Calculated properties

DFT-r2SCAN gives TiNiRhGe (space group I-4m2) an electrons per atom (filled shells, Ti 3d) of 2.9, a band centre from the Fermi level (filled shells, Ti 3d) of -2.61 eV, an electrons per atom (filled shells, Ni 3d) of 8.8, a band centre from the Fermi level (filled shells, Ni 3d) of -2.39 eV, an electrons per atom (filled shells, Rh 4d) of 8.4 and a band centre from the Fermi level (filled shells, Rh 4d) of -3.34 eV. DFT-r2SCAN gives Pr<sub>3</sub>Si<sub>2</sub>S<sub>8</sub>I (space group C2/c) an electrons per atom (filled shells, Pr 5d) of 1.7, an electrons per atom (filled shells, Si 3p) of 2.2, an electrons per atom (filled shells, S 3p) of 4.7, a band centre from the valence band top (filled shells, S 3p) of -2.15 eV, an electrons per atom (filled shells, I 5p) of 5.3 and a band centre from the valence band top (filled shells, I 5p) of -1.14 eV. DFT-r2SCAN predicts that Ba<sub>2</sub>Zn<sub>2</sub>SnSi (space group P-6m2) has an electrons per atom (filled shells, Ba 5p) of 6.0, a band centre from the Fermi level (filled shells, Ba 5p) of -13.87 eV, an electrons per atom (filled shells, Zn 3d) of 10, a band centre from the Fermi level (filled shells, Zn 3d) of -7.48 eV, an electrons per atom (filled shells, Sn 5s) of 1.7 and a band centre from the Fermi level (filled shells, Sn 5s) of -7.26 eV. r2SCAN+rVV10 gives C<sub>17</sub>H<sub>13</sub>NO<sub>4</sub>Ti (space group P2<sub>1</sub>) an electrons per atom (filled shells, C 2p) of 2.7, a band centre from the valence band top (filled shells, C 2p) of -4.59 eV, an electrons per atom (filled shells, O 2p) of 4.7 and a band centre from the valence band top (filled shells, O 2p) of -2.98 eV. DFT-r2SCAN gives Sr<sub>6</sub>Cu<sub>3</sub>N<sub>5</sub> (space group P4<sub>2</sub>mc) an electrons per atom (filled shells, Cu 3d) of 9.5, a band centre from the valence band top (filled shells, Cu 3d) of -2.82 eV, an electrons per atom (filled shells, N 2p) of 4.7 and a band centre from the valence band top (filled shells, N 2p) of -2.02 eV. r2SCAN+rVV10 gives TlGdP2S6 (space group P21) an electrons per atom (filled shells, Tl 6s) of 2.0, a band centre from the valence band top (filled shells, Tl 6s) of -3.64 eV, an electrons per atom (filled shells, Tl 6p) of 0.9, an electrons per atom (filled shells, Gd 5d) of 1.7, an electrons per atom (filled shells, Gd 4f) of 7.1 and a band centre from the valence band top (filled shells, Gd 4f) of -4.96 eV. DFT-r2SCAN gives CaNb<sub>2</sub>Ru<sub>3</sub> (space group P4/mmm) an electrons per atom (filled shells, Nb 4d) of 4.0, a band centre from the Fermi level (filled shells, Nb 4d) of -3.47 eV, an electrons per atom (filled shells, Ru 4d) of 7.4 and a band centre from the Fermi level (filled shells, Ru 4d) of -2.85 eV. r2SCAN+rVV10 predicts that CsHgNbCl<sub>6</sub> (space group P312) has an electrons per atom (filled shells, Cs 5p) of 6.0, a band centre from the valence band top (filled shells, Cs 5p) of -7.65 eV, an electrons per atom (filled shells, Hg 5d) of 10, a band centre from the valence band top (filled shells, Hg 5d) of -4.28 eV, an electrons per atom (filled shells, Nb 4d) of 3.5 and an electrons per atom (filled shells, Cl 3p) of 5.4. r2SCAN+rVV10 gives Ba<sub>2</sub>Au<sub>4</sub>GeSb<sub>3</sub> (space group P-4m2) an electrons per atom (filled shells, Ge 4p) of 3.0, a band centre from the Fermi level (filled shells, Ge 4p) of -2.98 eV, an electrons per atom (filled shells, Sb 5s) of 1.8, a band centre from the Fermi level (filled shells, Sb 5s) of -9.69 eV, an electrons per atom (filled shells, Sb 5p) of 3.9 and a band centre from the Fermi level (filled shells, Sb 5p) of -3.37 eV. r2SCAN+rVV10 predicts that C<sub>5</sub>H<sub>6</sub>O<sub>3</sub> (space group P2<sub>1</sub>2<sub>1</sub>2<sub>1</sub>) has an electrons per atom (filled shells, C 2p) of 2.6, a band centre from the valence band top (filled shells, C 2p) of -4.37 eV, an electrons per atom (filled shells, H 1s) of 0.7, a band centre from the valence band top (filled shells, H 1s) of -4.07 eV, an electrons per atom (filled shells, O 2p) of 4.5 and a band centre from the valence band top (filled shells, O 2p) of -3.20 eV. DFT-r2SCAN gives Ti<sub>4</sub>ZnBi (space group Cmmm) an electrons per atom (filled shells, Bi 6p) of 3.8 and a band centre from the Fermi level (filled shells, Bi 6p) of -3.96 eV. DFT-r2SCAN predicts that PrSF (space group P4/nmm) has an electrons per atom (filled shells, Pr 5d) of 1.5, a band centre from the valence band top (filled shells, Pr 5d) of -3.49 eV, an electrons per atom (filled shells, S 3p) of 4.7, a band centre from the valence band top (filled shells, S 3p) of -1.52 eV, an electrons per atom (filled shells, F 2p) of 5.6 and a band centre from the valence band top (filled shells, F 2p) of -5.39 eV. DFT-r2SCAN gives AcPaMoO6 (space group Pc) an electrons per atom (filled shells, Ac 6d) of 1.1, a band centre from the valence band top (filled shells, Ac 6d) of -4.69 eV, an electrons per atom (filled shells, Ac 5f) of 0.4, a band centre from the valence band top (filled shells, Ac 5f) of -4.12 eV, an electrons per atom (filled shells, Pa 6d) of 1.5 and a band centre from the valence band top (filled shells, Pa 6d) of -5.21 eV. r2SCAN+rVV10 predicts that Cs2MoS4 (space group Pnma) has an electrons per atom (filled shells, Cs 5p) of 6.0, a band centre from the valence band top (filled shells, Cs 5p) of -7.16 eV, an electrons per atom (filled shells, Mo 4d) of 4.9, an electrons per atom (filled shells, S 3p) of 4.6 and a band centre from the valence band top (filled shells, S 3p) of -1.56 eV. r2SCAN+U predicts that double perovskite Ca<sub>2</sub>FeReO<sub>6</sub> has an electrons per atom (filled shells, Fe 3d) of 6.1, a band centre from the valence band top (filled shells, Fe 3d) of -4.29 eV, an electrons per atom (filled shells, Re 5d) of 4.1, a band centre from the valence band top (filled shells, Re 5d) of -6.21 eV, an electrons per atom (filled shells, O 2p) of 5.1 and a band centre from the valence band top (filled shells, O 2p) of -4.70 eV. DFT-r2SCAN gives Ba4MgGe2N6 (space group Fddd) an electrons per atom (filled shells, N 2p) of 4.6 and a band centre from the valence band top (filled shells, N 2p) of -1.58 eV. DFT-r2SCAN predicts that TbMn2 (space group Cmcm) has an electrons per atom (filled shells, Tb 5d) of 2.5, a band centre from the Fermi level (filled shells, Tb 5d) of -1.62 eV, an electrons per atom (filled shells, Mn 3d) of 5.5 and a band centre from the Fermi level (filled shells, Mn 3d) of -3.08 eV. DFT-r2SCAN gives ordered Ba<sub>0.3</sub>Sr<sub>0.6</sub>Ca<sub>0.1</sub> (space group P2<sub>1</sub>/m) an electrons per atom (filled shells, Ba 5p) of 6.0 and a band centre from the Fermi level (filled shells, Ba 5p) of -14.57 eV. r2SCAN+rVV10 predicts that BaRuGe (space group P4/nmm) has an electrons per atom (filled shells, Ba 5p) of 5.9, a band centre from the Fermi level (filled shells, Ba 5p) of -13.98 eV, an electrons per atom (filled shells, Ru 4d) of 7.7, a band centre from the Fermi level (filled shells, Ru 4d) of -2.12 eV, an electrons per atom (filled shells, Ge 4s) of 1.5 and a band centre from the Fermi level (filled shells, Ge 4s) of -8.81 eV. DFT-r2SCAN predicts that CrCo<sub>4</sub>Ni (space group P4/mmm) has an electrons per atom (filled shells, Cr 3d) of 5.3, a band centre from the Fermi level (filled shells, Cr 3d) of -2.18 eV, an electrons per atom (filled shells, Co 3d) of 7.7, a band centre from the Fermi level (filled shells, Co 3d) of -2.91 eV, an electrons per atom (filled shells, Ni 3d) of 8.8 and a band centre from the Fermi level (filled shells, Ni 3d) of -2.44 eV. DFT-r2SCAN predicts that LaCu<sub>4</sub>Al (space group Cmmm) has an electrons per atom (filled shells, Al 3p) of 2.7 and a band centre from the Fermi level (filled shells, Al 3p) of -3.03 eV. DFT-r2SCAN predicts that Sr3Ni2Cu4P6 (space group Immm) has an electrons per atom (filled shells, Ni 3d) of 8.9, a band centre from the Fermi level (filled shells, Ni 3d) of -2.10 eV, an electrons per atom (filled shells, Cu 3d) of 9.7, a band centre from the Fermi level (filled shells, Cu 3d) of -3.60 eV, an electrons per atom (filled shells, P 3p) of 4.2 and a band centre from the Fermi level (filled shells, P 3p) of -3.82 eV. DFT-r2SCAN predicts that Pd<sub>2</sub>AlSn<sub>4</sub> (space group R-3m) has an electrons per atom (filled shells, Sn 5p) of 2.5 and a band centre from the Fermi level (filled shells, Sn 5p) of -3.34 eV. DFT-r2SCAN predicts that Gd<sub>4</sub>GaSbS<sub>9</sub> (space group Aea2) has an electrons per atom (filled shells, Gd 5d) of 1.8, an electrons per atom (filled shells, Gd 4f) of 7.1, a band centre from the valence band top (filled shells, Gd 4f) of -4.21 eV, an electrons per atom (filled shells, Ga 4s) of 0.9, a band centre from the valence band top (filled shells, Ga 4s) of -7.41 eV and an electrons per atom (filled shells, Ga 4p) of 1.7. r2SCAN+rVV10 predicts that K<sub>3</sub>MnPu<sub>2</sub>S<sub>6</sub> (space group C2/m) has an electrons per atom (filled shells, K 3p) of 6.0, a band centre from the Fermi level (filled shells, K 3p) of -14.11 eV, an electrons per atom (filled shells, Mn 3d) of 5.2, a band centre from the Fermi level (filled shells, Mn 3d) of -3.25 eV, an electrons per atom (filled shells, Pu 6d) of 2.2 and an electrons per atom (filled shells, Pu 5f) of 5.1. DFT-r2SCAN gives LaIrZn (space group Pnma) an electrons per atom (filled shells, Zn 3d) of 10 and a band centre from the Fermi level (filled shells, Zn 3d) of -7.15 eV. DFT-r2SCAN predicts that LaPd<sub>2</sub>Al<sub>3</sub> (space group P6/mmm) has an electrons per atom (filled shells, La 5d) of 2.2, a band centre from the Fermi level (filled shells, La 5d) of -2.18 eV, an electrons per atom (filled shells, La 4f) of 0.1, a band centre from the Fermi level (filled shells, La 4f) of -2.01 eV, an electrons per atom (filled shells, Pd 4d) of 9.3 and a band centre from the Fermi level (filled shells, Pd 4d) of -3.51 eV. r2SCAN+rVV10 gives C<sub>21</sub>H<sub>14</sub>N<sub>2</sub>O (space group P2<sub>1</sub>) an electrons per atom (filled shells, N 2p) of 3.6 and a band centre from the valence band top (filled shells, N 2p) of -6.09 eV. DFT-r2SCAN gives A15 Ta<sub>3</sub>Au an electrons per atom (filled shells, Ta 5d) of 4.1, a band centre from the Fermi level (filled shells, Ta 5d) of -2.35 eV, an electrons per atom (filled shells, Au 5d) of 9.4 and a band centre from the Fermi level (filled shells, Au 5d) of -6.03 eV. DFT-r2SCAN gives Ti6ZnIn3 (space group P21/m) an electrons per atom (filled shells, In 5p) of 2.6 and a band centre from the Fermi level (filled shells, In 5p) of -2.81 eV. DFT-r2SCAN predicts that Ra<sub>3</sub>Ir(CN)<sub>3</sub> (space group P6<sub>3</sub>/m) has an electrons per atom (filled shells, Ir 5d) of 7.8, a band centre from the valence band top (filled shells, Ir 5d) of -3.61 eV, an electrons per atom (filled shells, C 2p) of 2.7, a band centre from the valence band top (filled shells, C 2p) of -5.89 eV, an electrons per atom (filled shells, N 2p) of 3.9 and a band centre from the valence band top (filled shells, N 2p) of -5.21 eV. DFT-r2SCAN predicts that Ba<sub>3</sub>Ga<sub>2</sub>N<sub>4</sub> (space group C2/c) has an electrons per atom (filled shells, Ba 5p) of 5.9, a band centre from the valence band top (filled shells, Ba 5p) of -12.43 eV, an electrons per atom (filled shells, Ga 4s) of 0.9, a band centre from the valence band top (filled shells, Ga 4s) of -7.35 eV, an electrons per atom (filled shells, Ga 4p) of 1.1 and a band centre from the valence band top (filled shells, Ga 4p) of -2.96 eV.